compound & space group & system & method & result \\
\hline
NiZnSn$_2$ & P$\bar{3}$m1 & under biaxial strain of -3% in the (0001) plane, other dimensions fixed & PBE & mean NN distance 2.572 Å; min. Ni–1NN distance 2.535 Å; first-shell Ni bond distance (max.) 2.609 Å \\
LaO & Fm$\bar{3}$m & using the NdO cell parameters & PBE & mean NN distance 2.517 Å; ⟨d$_{NN}$⟩ (La site, 6-fold coordination) 2.517 Å \\
WRe2S3Se3 & - & sheet, -2% biaxial strain in its plane & PBEsol & mean NN distance 2.411 Å; geometric thickness (center to center of the outermost atoms) 3.508 Å; min. W–1NN distance 2.414 Å; first-shell W bond distance (max.) 2.548 Å \\
Lu$_2$AsPO$_8$ & I$\bar{4}$m2 & under biaxial strain of +1.6% in the (100) plane, other dimensions fixed & PBEsol & mean NN distance 1.736 Å; min. Lu–1NN distance 2.191 Å; first-shell Lu bond distance (max.) 2.416 Å \\